First-principles data

According to rev-vdW-DF2, NO adsorbed on a silicon-terminated CoSi2(111) slab precovered with 2.7 cobalt atoms per nm² (surface cell area 1.12 nm²) (remark: this method missed its lab check on clean surfaces; the program warned about an electronic state) has an adsorption energy (negative if bound) of -2.89 eV and a change in adsorption energy from the clean surface (positive if weaker) of -1.15 eV.
At the RPBE-D3//r2SCAN+rVV10 level, Si2Cl6 adsorbed on Si(100)-(2×1), with one OH and one H on each dimer, and every OH on the same side of the row (coverage 0.85 per nm², intact) (remark: not checked against measurements) shows an adsorption energy (negative if bound) of -0.49 eV.
According to r2SCAN+rVV10, HfF4 adsorbed on hydroxylated anatase TiO2(001), with 4.7 terminal OH per nm² (coverage 0.78 per nm², intact) (remark: not checked against measurements; the real surface's reconstruction is left out) has an adsorption energy (negative if bound) of -2.49 eV.
According to r2SCAN+rVV10, BuOH adsorbed on bare monoclinic WO3(001) (coverage 0.92 per nm², intact) has an adsorption energy (negative if bound) of -1.55 eV.
According to vdW-DF2, (benzene)(1,3-cyclohexadiene)ruthenium adsorbed on bare θ-TaN(0001), ending in Ta (non-dissociative adsorption, θ = 1.12 nm⁻²) (remark: the same calculation in r2SCAN+rVV10 missed its lab check; partly dissociated, with a bond stretched by over 18%; the surface is metastable, as it has a lower form) has an adsorption energy (negative if bound) of -2.33 eV.
At the r2SCAN+rVV10 level, EtOH adsorbed on bare α-Al2O3(0001) (non-dissociative adsorption, θ = 0.73 nm⁻²) shows an adsorption energy (negative if bound) of -1.76 eV.
At the RPBE-D3//r2SCAN+rVV10 level, bis(bis(trimethylsilyl)amido)germanium adsorbed on α-cristobalite SiO2(101) with 4.9 single silanols per nm² (non-dissociative adsorption, θ = 0.61 nm⁻²) (remark: the same calculation in r2SCAN+rVV10 missed its lab check) shows an adsorption energy (negative if bound) of -0.85 eV.
At the RPBE//rev-vdW-DF2 level, AlH2(acetylacetonate) adsorbed on Al/Ni-terminated NiAl(110) (acac: acetylacetonate) (remark: the same calculation in rev-vdW-DF2 missed its lab check) shows an adsorption energy (negative if bound) of -1.05 eV and a formation energy (against Al(s), CH4(g), H2O(g) and H2(g)) of 4.13 eV.
According to r2SCAN+rVV10, O3 on GaN(0001) with the top Ga atoms 75% NH2- and 25% NH3-covered (non-dissociative adsorption, θ = 0.95 nm⁻²) (remark: not checked against measurements; the slab has an unscreened polarization field; at best metastable, as a reacted form is lower in r2SCAN+rVV10) has an adsorption energy (negative if bound) of -0.48 eV.
According to r2SCAN+rVV10, acetylacetone (enol) adsorbed on chlorinated monoclinic HfO2(-111), with 2.3 terminal Cl and 6.9 bridging Cl per nm² (non-dissociative adsorption, θ = 0.76 nm⁻²) (remark: not checked against measurements) has an adsorption energy (negative if bound) of -0.56 eV.
At the RPBE-D3//r2SCAN+rVV10 level, HfCl4 on hydroxylated wz-ZnO(0001) with 5.6 nm⁻² bridging OH (non-dissociative adsorption, θ = 0.92 nm⁻²) (remark: not checked against measurements; the slab has an unscreened polarization field; a bond of the surface opens) shows an adsorption energy (negative if bound) of -3.42 eV.
At the rev-vdW-DF2 level, O2* on O-precovered Rh(111), 11.9 O nm⁻² (surface cell area 1.01 nm²) (remark: this method missed its lab check on clean surfaces) shows an adsorption energy (negative if bound) of -0.33 eV.